Compound & Space group & System & Functional & Remark & Result \\
\hline
IrCu3 & I4/mmm & - & DFT-PBEsol & - & volume 12.1 Å³/atom \\
AlAsSnSe & P3m1 & - & MACE-MPA-0+D3(BJ) (machine-learned potential) & - & volume 27.1 Å³/atom \\
Hf3TiC2N2 & Cmmm & - & HISS+SOC & - & computed band gap 0.00 eV \\
Pt5Au & P4/mmm & -1.2% (001) biaxial strain & optB88-vdW & - & volume 16.0 Å³/atom \\
ordered In0.75Al0.25As & Amm2 & - & revPBE0 & - & computed band gap 1.59 eV \\
RbAlPH & P63mc & - & B3LYP+SOC & - & computed lowest direct band-gap energy E_dir 3.732 eV; Hill shear modulus 26.22 GPa; E_Hill 64.12 GPa; single-crystal elastic constant C11 89.14 GPa; single-crystal elastic constant C12 28.45 GPa; single-crystal elastic constant C13 16.59 GPa \\
Sc3PTe2 & I4/mmm & on the lattice of In3PTe2 & DFT-r2SCAN & doubtful: it relaxed to a cell whose proportions differ from the given one's by over 8%; without LO-TO splitting & ω_max(Γ) 409 cm-1 \\
HfZr2TiN4 & Pmmm & - & DFT-PBEsol & - & bulk modulus B_0 273 GPa \\
CaMg2Cu3 & P4/mmm & - & DFT-PBEsol & - & bulk modulus B_0 61 GPa \\
thortveitite-type Sc2Si2O7 & - & - & DFT (LDA) & - & computed lowest direct band-gap energy E_dir 4.586 eV \\
V4WOs & Cmmm & - & DFT-r2SCAN & - & volume 13.6 Å³/atom \\
Ti2Hf2CN3 & Imm2 & on the lattice of Ti2Nb2CN3 & DFT-HSE06 & - & computed band gap 0.00 eV \\